{"formula": "MoN", "sg": "P63/mmc", "case": "neutral O interstitial, under -0.8% of biaxial strain in the (0001) plane, 32-atom cell, Mo-rich", "xc": "DFT (LDA)", "remark": "doubtful: it includes the strain energy of another functional's geometry", "ΔE_f [eV]": 2.49}
{"formula": "SiO₂", "sg": "P1", "case": "neutral O vacancy (V_O) (site 2 of 8), 24-atom cell, O-rich growth conditions", "xc": "DFT-r2SCAN", "ΔE_f [eV]": 6.02}
{"formula": "Lu₂YN₃", "sg": "Immm", "case": "neutral Y-on-Lu antisite defect (Y_Lu), 30-atom supercell, elemental reference states", "xc": "DFT-r2SCAN", "remark": "doubtful: it includes the strain energy of another functional's geometry", "ΔE_f [eV]": 0.37}
{"formula": "InBNSb", "sg": "R3m", "case": "neutral N vacancy (V_N), 28-atom supercell, elemental reference states", "xc": "PET-MAD-S 1.6 (machine-learned potential)", "ΔE_f [eV]": 2.06}
{"formula": "TaMoS₄", "sg": "P-6m2", "case": "neutral Mo-on-Ta antisite defect (Mo_Ta), 24-atom supercell, elemental reference states", "xc": "PBE+D3(BJ)", "ΔE_f [eV]": 0.43}
{"formula": "InTe", "sg": "P-6m2", "case": "neutral Cu interstitial (Cuᵢ), 32-atom cell, Te-rich growth conditions", "xc": "rev-vdW-DF2", "remark": "doubtful", "ΔE_f [eV]": 1.18}
{"formula": "Y₂Sc₂InN₅", "sg": "C2/m", "case": "neutral Sc-on-Y antisite defect (Sc_Y), 30-atom supercell, elemental reference states", "xc": "DFT-PBEsol", "ΔE_f [eV]": -0.33}
{"formula": "ordered In₀.₈Ga₀.₂As", "sg": "Cm", "case": "neutral In vacancy (V_In) (site 2 of 4), 30-atom supercell, elemental reference states", "xc": "DFT-PBEsol", "ΔE_f [eV]": 3.06}
{"formula": "In₆GaAs₇", "sg": "P1", "case": "neutral In vacancy (V_In) (site 1 of 6), 28-atom supercell, elemental reference states", "xc": "DFT-PBEsol", "ΔE_f [eV]": 3.15}
{"formula": "SrAlSi", "sg": "P-6m2", "case": "neutral Al-on-Si antisite defect (Al_Si), 24-atom supercell, elemental reference states", "xc": "DFT-r2SCAN", "ΔE_f [eV]": 0.58}
{"formula": "ordered SnS₁.₅Se₀.₅", "sg": "Imm2", "case": "neutral Sn vacancy (V_Sn) (next to 5 S and 1 Se), 24-atom supercell, elemental reference states", "xc": "DFT-PBEsol", "ΔE_f [eV]": 2.95}
{"formula": "ZrTi2N3", "sg": "P2/m", "case": "neutral Ti vacancy (site 3 of 3), 24-atom cell, from the pure elements", "xc": "DFT-PBEsol", "ΔE_f [eV]": 4.50}
{"formula": "α-Ti", "sg": "P6₃/mmc", "case": "neutral monovacancy (V_Ti), 36-atom supercell, elemental reference states", "xc": "MACE-MPA-0 (machine-learned potential)", "ΔE_f [eV]": 2.25, "expt.": "Ti (P63/mmc): vacancy formation energy = 1.27 eV"}
{"formula": "SnSSe", "sg": "I4₁md", "case": "neutral S vacancy (V_S), 24-atom supercell, elemental reference states", "xc": "DFT (LDA)", "ΔE_f [eV]": 1.70}
{"formula": "KSnAs", "sg": "P6₃mc", "case": "neutral Li interstitial (Liᵢ), 24-atom supercell, elemental reference states", "xc": "MACE-MPA-0 (machine-learned potential)", "ΔE_f [eV]": 0.20}
{"formula": "CdZnSSe", "sg": "Pmm2", "case": "neutral Cd self-interstitial (Cdᵢ), 32-atom supercell, elemental reference states", "xc": "PBE+D3", "remark": "doubtful: it includes the strain energy of another functional's geometry", "ΔE_f [eV]": 2.53}
{"formula": "defect chalcopyrite ZnGa2S4", "sg": "I-4", "case": "neutral S interstitial, 35-atom cell, from the pure elements", "xc": "r²SCAN+rVV10", "remark": "doubtful: it includes the strain energy of another functional's geometry", "ΔE_f [eV]": 1.87}
{"formula": "Th₂Ga", "sg": "I4/mcm", "case": "neutral Th vacancy (V_Th), 24-atom cell, Th-rich growth conditions", "xc": "r²SCAN+D3(BJ)-ATM+SOC", "remark": "doubtful: it includes the strain energy of another functional's geometry", "ΔE_f [eV]": 3.30}
{"formula": "Te₁₁Se", "sg": "P1", "case": "neutral O interstitial (Oᵢ), 36-atom cell, Te-rich growth conditions", "xc": "PBE+D4", "remark": "doubtful: it includes the strain energy of another functional's geometry", "ΔE_f [eV]": -0.03}
{"formula": "Hf₅CN₄", "sg": "R-3m", "case": "neutral Hf vacancy (V_Hf) (site 2 of 3), 30-atom supercell, elemental reference states", "xc": "PET-OMat-S (machine-learned potential)", "ΔE_f [eV]": 2.04}
{"formula": "wurtzite CdSe", "case": "neutral Se vacancy (V_Se), 36-atom cell, Cd-rich growth conditions", "xc": "DFT-PBE", "ΔE_f [eV]": 1.55}
{"formula": "TiSb₂", "sg": "I4/mcm", "case": "neutral Ti self-interstitial (Tiᵢ), 24-atom cell, Ti-rich growth conditions", "xc": "DFT (LDA)", "remark": "doubtful: it includes the strain energy of another functional's geometry", "ΔE_f [eV]": 2.16}
{"formula": "Y₂O₃", "sg": "R-3c", "case": "neutral O vacancy (V_O), 30-atom cell, Y-rich growth conditions", "xc": "r²SCAN+D3(BJ)", "remark": "doubtful: it includes the strain energy of another functional's geometry", "ΔE_f [eV]": 0.73}
{"formula": "cubic perovskite PbSnO₃", "sg": "Pm-3m", "case": "neutral Pb vacancy (V_Pb), 40-atom supercell, elemental reference states", "xc": "rev-vdW-DF2", "remark": "doubtful: it includes the strain energy of another functional's geometry", "ΔE_f [eV]": 4.60}
{"formula": "TiNbMoSi₆", "sg": "P2", "case": "neutral Mo vacancy (V_Mo), 36-atom supercell, elemental reference states", "xc": "LAK", "remark": "doubtful: it includes the strain energy of another functional's geometry", "ΔE_f [eV]": 3.88}
{"formula": "MoSSe", "sg": "P3m1", "case": "neutral Se vacancy (V_Se) (site 4 of 4), 36-atom supercell, elemental reference states", "xc": "MACE-MPA-0+D3(BJ) (machine-learned potential)", "ΔE_f [eV]": 2.62}
{"formula": "In2GaAl3N6", "sg": "P3m1", "case": "neutral N vacancy (site 6 of 6), 36-atom cell, from the pure elements", "xc": "SevenNet-0 (machine-learned potential)", "ΔE_f [eV]": 1.02}
{"formula": "In₃AsSb₂", "sg": "Cm", "case": "neutral Sb vacancy (V_Sb), biaxially strained by +2.25% in the (001) plane, supercell of 30 atoms, pure-element chemical potentials", "xc": "DFT-PBEsol", "remark": "doubtful", "ΔE_f [eV]": 2.31}
{"formula": "Ti8N5", "sg": "P-4m2", "case": "neutral Ti vacancy (site 3 of 4), 26-atom cell, Ti-rich", "xc": "PET-MAD-S 1.6 (machine-learned potential)", "ΔE_f [eV]": 4.26}
{"formula": "KCdSb", "sg": "P4/nmm", "case": "neutral Sb-on-Cd antisite defect (Sb_Cd), 24-atom supercell, elemental reference states", "xc": "DFT-PBEsol", "ΔE_f [eV]": 1.28}
{"formula": "2H-AlN", "case": "neutral N vacancy (V_N), 48-atom cell, N-rich growth conditions", "xc": "DFT-PBEsol", "remark": "doubtful", "ΔE_f [eV]": 6.18}
{"formula": "TiNbCN", "sg": "R3m", "case": "neutral Nb vacancy (V_Nb), 28-atom supercell, elemental reference states", "xc": "DFT-PBE", "remark": "doubtful: it includes the strain energy of another functional's geometry", "ΔE_f [eV]": 3.30}